DFT results

When B_C-F_C in 4H-carborundum (4H polytype, charge +1, spin 1/2, on the quasi-cubic site of C and the quasi-cubic site of C, about C1 symmetry, nucleus: C with 4 Si at 1.84 to 1.89 Å, 1.84 Å from the atom with the most spin) is calculated with DD-PBE0 on HSE06 geometries (remark: this charge is never the stable one), the carbon-13 contact hyperfine coupling is 7.11 MHz, the ¹³C anisotropic hyperfine parameter b (A∥ = a + 2b) is 3.20 MHz and the net unpaired spin inside the atomic Voronoi polyhedron is 0.034 electrons.
When Cl_C in diamond (carbon) (charge +1, spin 1, about C2v symmetry, nucleus: C with 4 C at 1.48 to 1.56 Å, 1.48 Å from the atom with the most spin, mean of 4 alike) is calculated with r2SCAN on HSE06 geometries (remark: in a test radical the isotropic part was over 25% off the all-electron value), the carbon-13 contact hyperfine coupling is -9.34 MHz and the ¹³C anisotropic hyperfine parameter b (A∥ = a + 2b) is 0.51 MHz.